Compound  Space group  System  Theory  Remark  Result
vapor-phase LaBr2(NH2) splitting into neutral LaBr2 and NH2 fragments  -  -  PBE0-D3(BJ)//ωB97X-D3(BJ)  not checked against measurements  bond strength (BDE, 0 K) 4.13 eV
NH2 adsorbed on amorphous Al2O3 with 7.2 F per nm²  -  coverage 0.90 per nm², intact  rev-vdW-DF2//r2SCAN+rVV10  not checked against measurements; one small patch, and a learned potential made the glass; the surface is metastable, as it has a lower form  adsorption energy E_ads (negative = exothermic) -1.43 eV
C  Fd-3m, no. 227  copper interstitial, net charge +1 per defect, number density 1 x 10^20/cm^3, scattering by free charge carriers excluded  r2SCAN + T-matrix and Boltzmann transport  this method missed its lab check on dopants that give free carriers; rough, as a distortion around the defect is nearly unstable  avg. phonon-defect relaxation rate 1/τ_def (f = 4 THz) 29 ns⁻¹; avg. phonon-defect relaxation rate 1/τ_def (f = 6 THz) 27 ns⁻¹; avg. phonon-defect relaxation rate 1/τ_def (f = 8 THz) 44 ns⁻¹; avg. phonon-defect relaxation rate 1/τ_def (f = 12 THz) 180 ns⁻¹; avg. phonon-defect relaxation rate 1/τ_def (f = 16 THz) 310 ns⁻¹; avg. phonon-defect relaxation rate 1/τ_def (f = 24 THz) 200 ns⁻¹
cation-deficient wurtzite Al0.67Sc0.33N with 2.08% of cation sites vacant to compensate Hf on 6.25% of cation sites  -  zero stress, single Al28Sc16Hf3N48 SQS, monodomain state  PBEsol  not checked against measurements  elastic constant C11 274 GPa; elastic constant C12 149 GPa; elastic constant C13 130 GPa; elastic constant C33 163 GPa; elastic constant C44 99 GPa
third intermediate in the aqueous cleavage of the Si-O bond of Si(OH)2F-OSi(OH)3 (a cluster model of SiO2) by water  -  3 further explicit waters, in pure water, associative path; at this point: adduct  ωB97M-V/SMD//B3LYP-D4  -  Wiberg index of the scissile Si–O bond to the leaving group 0.37; q_IAO(central Si) 1.93 e; IAO partial charge of the leaving oxygen atom -0.86 e
cyclo[CCCH(O)CHCHCH]* → CHCHCHCCCHO* on Rh(211)  -  -  harmonic transition-state theory on r2SCAN+rVV10//rev-vdW-DF2  the same calculation in rev-vdW-DF2 missed its lab check on barriers; the slab's lower magnetic state isn't used  log10 k_fwd (s⁻¹) at 200 °C 4.0; log10 k_fwd (s⁻¹) at 300 °C 5.8; log10 k_fwd (s⁻¹) at 400 °C 7.0; base-10 logarithm of the reverse reaction rate constant in s⁻¹ at 300 °C 2.9
bare Ru(0001)  -  Zn atom (in C2H5Zn; bonded to C, and to 3 Ru of the surface) of the adsorbed product of the step ZnEt2 → ZnEt* + Et*, coverage 0.99 per nm²  r2SCAN on r2SCAN+rVV10 geometries  the product may have lower forms  Bader charge on Zn in the ground state 0.48 e; Bader charge of Zn with the core hole (hole charge included) 0.75 e; increase in the adsorbate's Bader electron population with the core hole (an overestimate of the charge transfer) 0.78
loss of one F atom from adsorbed SiCl2F to the surface, forming SiCl2* and F*, on Si-terminated Mo3Si(110)  -  -  RPBE//rev-vdW-DF2  not checked against measurements  energy change of the surface reaction, each species adsorbed on its own 0.25 eV
H_i close to the Si(001)–Si4O5N2 boundary  -  bonded to 1 Si (charge +1) or 1 Si (charge -1), 1.3 Å into Si from interface 1  TASK  one site in one model; a metastable level in HSE06; includes a wider rearrangement of the stack; a lower state of another sort isn't counted; its depth differs with its charge; the same calculation in HSE06 missed its lab check  ε(+1/0) − E_VBM, Si 0.64 eV
interstitial Zn in porous organosilicate glass (SiCOH) (methyl:Si ratio 2:3)  -  most stable site in each amorphous cell, cell-averaged  PBEsol on r2SCAN geometries  not checked against measurements; the glass is a bond-switching model  (+2/0) thermodynamic transition level above the valence band edge 1.78 eV
bare Cu(111)  -  reaction [C2H5S]* + HfCl4 → Cl* + [C2H5S]HfCl3 at a full inhibitor layer of ethanethiol (bound by EtSH → C2H5S* + ½ H2; 6.1 per nm²), 1.48 nm² cell, gas at 10 Pa  transition-state theory on rev-vdW-DF2//r2SCAN+rVV10  not checked against measurements; a lower path may exist; from a constrained structure, not a true saddle; the separated products may be too high; the top may be a constrained point on the way into the layer; with estimated vibrations  log₁₀ of the net reaction rate per surface site (s⁻¹) at 150 °C, side reactions ignored -13.3; log₁₀ of the net reaction rate per surface site (s⁻¹) at 250 °C, side reactions ignored -10.8; log₁₀ of the net reaction rate per surface site (s⁻¹) at 350 °C, side reactions ignored -9.0
Σ59 (553)[1-10] symmetric tilt grain boundary in rock-salt TaC  -  -  PBEsol + Landauer transport  the same calculation in r2SCAN missed its lab check on pure metals' clean boundaries  specific resistance 1.22 fΩ m²; mean electron reflectivity 58.0 %; G/A (Landauer) 0.4741 ×10¹⁵ S/m²
gaseous HBr  -  name: hydrogen bromide  ωB97M-V//ωB97X-D3(BJ)  -  bromine 4p content of the orbital vacated by vertical electron removal 100 %; √⟨r²⟩ of the orbital emptied upon vertical ionization 1.2 Å
wurtzite GaN  -  arsenic interstitial  r2SCAN with HSE06 band edges  a lower state may be missing; an unsure finite-size correction; the host's gap may be too narrow  (+3/+1) thermodynamic transition level above the valence band edge 1.29 eV; (+3/+1) thermodynamic transition level below the conduction band edge 1.93 eV
surface-bound O atom on Si-terminated NbSi2(10-12)  -  -  r2SCAN+rVV10//rev-vdW-DF2  the same calculation in rev-vdW-DF2 missed its lab check; the surface itself rearranges  formation energy relative to H2O(g) and H2(g) -1.47 eV
H3PO4-induced Si–O bond breaking in SiF3-OAs(OH)2, a model compound for arsenic-doped oxide (AsSG), in water  -  3 additional explicit water molecules, 1 M etchant, associative pathway, not the lowest path found  r2SCAN-D4/SMD//B3LYP-D4  this method missed its lab check  Δ‡G at 25 °C (greatest increase from the reactants or any preceding local minimum) 54.6 kJ mol⁻¹
amorphous In-Zn oxide (In:Zn = 2:1)  -  In atom (bonded to 6 O; 3.87 Å from the defect) at an O vacancy holding one H (charge -1; as H on metal; the missing O was bonded to 3 In and 1 Zn; nearest metals Zn at 1.8 Å, In at 1.8 Å, In at 2.2 Å, Zn at 2.9 Å and In at 3.2 Å)  LAK on r2SCAN geometries  such values missed their lab check, which had only other elements; a learned potential made the glass; it may ionize in a larger cell; metals trap two of the electrons, and in HSE06 such forms are almost never as stable as charge +1  ¹¹⁵In NMR quadrupolar coupling parameter C_Q 228 MHz
zinc-blende SiGe  F-43m  interstitial Ge, an ordered alloy, net spin 1 μB at charge +1 and 0 μB at charge 0, in a metastable form at charge +1  HISS + one-dimensional multiphonon theory with HSE06 coupling  one charge is never the lowest (negative U); the same atoms are lower as another defect; one vibration describes it poorly; from an extrapolated curve; other routes probably dominate; such values missed their lab check badly, and real capture can be far faster  direct multiphonon-emission cross section for conduction-band electron capture at 300 K, q = +1 5.9e-22 cm²
gaseous CS2  -  name: carbon disulfide  B2GP-PLYP-D3(BJ)//ωB97X-D3(BJ)  not checked against measurements  EA_adiab 0.34 eV; anion vertical detachment energy 1.14 eV
wurtzite ZnO  P63mc  Ni on Zn's site, charge +1, spin 3/2, about C3v symmetry, nucleus: Ni with 4 O at 1.86 to 1.87 Å, part of the defect and with the most spin  PBEsol on HSE06 geometries  transition-metal guests' couplings missed their lab check; the orbital term is left out, and may be large  ⁶¹Ni anisotropic hyperfine interaction constant b (A∥ = a + 2b) 1.17 MHz
gaseous GeH2FCl  -  name: chlorofluorogermane  ωB97M-V without VV10//ωB97X-D3(BJ)  not checked against measurements  static electronic polarizability (αxx + αyy + αzz)/3 6.60 Å³
unsupported 7-cation-layer (100) slab cleaved from ferroelectric o-HfO2 (Pca21)  -  bare slab, polar direction along c  HSE06 on r2SCAN+rVV10 geometries  not checked against measurements  E_surf (mean of both faces) 1.5 J/m2; total energy relative to the bulk m-phase (P21/c) 416.6 meV per cation; bulk energy of the parent phase with respect to monoclinic P21/c bulk 72.4 meV per cation; magnitude of the vacuum-level step across the film 0.01 eV
O vacancy with added N near the amorphous Al2O3/amorphous InGaZnO4 interface  -  2.0 Å into the a-Al2O3 from interface 1  r2SCAN  one site in one model; includes a wider rearrangement of the stack; not checked against measurements  energy released on binding a free N atom, with the defect in charge state +1 both before and after 4.00 eV; energy released on binding a free N atom, with the defect in charge state 0 both before and after 4.78 eV
amorphous In-Ga-O with In:Ga = 3:1  -  In atom (bonded to 5 O; 3.60 Å from the defect) at an O vacancy holding two H (charge +2; as one H on metal and a hydroxyl; the missing O was bonded to 1 In and 2 Ga; nearest metals Ga at 1.7 Å, Ga at 2.2 Å, In at 2.4 Å, In at 3.2 Å and Ga at 3.4 Å)  r2SCAN  not checked against measurements; a learned potential made the glass; includes a lasting rearrangement of the glass; without the cell's charged background, about 0.2 eV higher per unit of positive charge; with the core hole its sign may differ  In 1s binding energy shift in the initial-state approximation, relative to the In mean in the pristine film -0.13 eV; initial-state contribution to the In 1s binding energy shift, referenced to the same atom with no defect present 0.22 eV
the reaction CO* → C* + O* on Co/Si-terminated CoSi(100)  -  -  harmonic transition-state theory on r2SCAN+rVV10//rev-vdW-DF2  the same calculation in rev-vdW-DF2 missed its lab check on barriers; the energy of spin polarization is rev-vdW-DF2's; the slab's lower magnetic state isn't used  log10 k_fwd (s⁻¹) at 200 °C -17.6; log10 k_fwd (s⁻¹) at 300 °C -12.5; log10 k_fwd (s⁻¹) at 400 °C -8.9; log10 of the reaction probability per gas-surface collision at 300 °C -9.0
amorphous In-Ga-O with In:Ga = 2:1  -  In atom (bonded to 6 O at 2.09 to 2.34 Å), defect-free quenched configuration #1  r2SCAN  such values missed their lab check, which had only other elements; a learned potential made the glass  ¹¹⁵In NMR quadrupolar coupling parameter C_Q -150 MHz; electric-field-gradient (EFG) asymmetry η 0.80
the aqueous cleavage of the Al-N bond of [Al(OH)3-NH2]⁻ (a cluster model of AlN in an alkali) by HCl  -  3 further explicit waters, etchant at 1 mol/L, its parts already together, a path on which the metal first binds the new group  DLPNO-CCSD(T)/CBS//B3LYP-D4 plus ωB97M-V/SMD solvation  this method missed its lab check; the change with temperature is unreliable; the metal has fewer neighbors than in many solids, so may react far more easily than its film; the metal may hold too few waters; ωB97M-V's barriers on metals are below measured ones  log10 of the pseudo-first-order Eyring rate constant per bond in s⁻¹ at 80 °C and 1 mol/L preassociated etchant 7.0
amorphous SiO2 surface with 4.1 F atoms per nm²  -  Mo(CO)6 adsorbed, at a gas pressure of 10 Pa, in a 1.45 nm² simulation cell  transition-state theory on r2SCAN+rVV10  not checked against measurements; one patch of a glass that a learned potential made; the slab has a lower form  common logarithm of the fraction of sites occupied by the intact molecule at equilibrium at 250 °C, disregarding reactions -7.8
the aqueous cleavage of the Si-N bond of Si(NH2)3-N(SiH3)2 (a cluster model of silicon nitride) by two HF  -  3 further explicit waters, etchant at 1 mol/L, its parts already together, associative path  ωB97M-V/C-PCM//B3LYP-D4  this method missed its lab check  Gibbs energy ΔG at 25 °C of the third intermediate (an adduct) referenced to infinitely separated reactants -90.6 kJ mol⁻¹; ΔG(TS4) vs. separated reactants (2 H transfers, 25 °C) -10.6 kJ mol⁻¹; ΔG(separated reactants → adduct Int4) at 25 °C -27.7 kJ mol⁻¹; relative Gibbs energy of transition state 5 (Si–N scission, 25 °C, separated reactants = 0) -22.5 kJ mol⁻¹; G(product complex) − G(separated reactants) at 25 °C -98.8 kJ mol⁻¹
gaseous RhCp(CO)(PMe3)  -  name: carbonyl(cyclopentadienyl)(trimethylphosphine)rhodium  ωB97X-D3(BJ)  -  net Hirshfeld charge on the Rh atom 0.13 e; Cp ligand charge (Hirshfeld) -0.18 e; Hirshfeld charge of the carbonyl ligand -0.16 e; Hirshfeld charge on the trimethylphosphine ligand 0.22 e
TiN (100), bare  -  reaction MoO2Cl2 → MoO2Cl* + Cl* at a full inhibitor layer of bis(dimethylamino)dimethylsilane (bound by SiMe2(NMe2)2 → SiC4H12N* + C2H6N*; 1.1 per nm²), 1.78 nm² of surface per supercell  r2SCAN+rVV10  not checked against measurements  ΔE_rxn (separated reactants → adsorbed products) -4.14 eV
O in place of one Si atom in the top plane of the Si-terminated C49-TiSi2(021) surface  -  axes a < c < b, O relaxes off the site  rev-vdW-DF2  the real surface would probably be partly covered by its own adatoms  vertical offset of O above the highest atoms of the clean substrate 0.17 Å; O displacement from the ideal lattice site 2.06 Å; shortest O–Si distance 1.73 Å; shortest O–Ti distance 2.03 Å; net Bader charge of O -1.40 e; maximum displacement of the host atoms 0.27 Å